First-principles data

r2SCAN run on Ba5Sr3 in Pmm2 finished: shear modulus = 6.5 GPa, Young's modulus = 15.9 GPa, Poisson ratio = 0.23, density = 3.14 g/cm³, hydrostatic bulk modulus = 9.7 GPa, universal anisotropy index = 0.30
r2SCAN run on MnTlTeO6 in P312 finished: net magnetic moment = 0.25 μB/atom
r2SCAN+rVV10 run on C14H12CoN4O2 in C2/c finished: volume = 10.1 Å³/atom
r2SCAN run on Ni2Hf3Si4 in C2/m finished: colour CIELAB (L*) = 76, colour CIELAB (a*) = 0.00, colour CIELAB (b*) = 3, colour CIELAB (C*) = 3
r2SCAN run on PdCo2Zr2 in P4/mbm finished: absorption of a small sphere in water (400 to 700 nm) = 12 μm²/μm³, absorption of a small sphere in water (700 to 1350 nm) = 4.1 μm²/μm³
r2SCAN run on Na3Yb2B3O9 in Amm2 finished: electron mass (along b) = 15 m_e, electron mass (along c) = 41 m_e
r2SCAN run on HfPd2Ag in P4/mmm finished: volume = 16.9 Å³/atom
r2SCAN run on SnZn2K4Si in Amm2, tin-119 Mössbauer spectra finished: isomer shift against CaSnO3 or SnO2 (Sn) = 1.93 mm/s, quadrupole splitting (Sn) = 0.14 mm/s, field gradient Vzz (Sn) = -1.62 ×10²¹ V/m², field gradient's asymmetry (Sn) = 0.32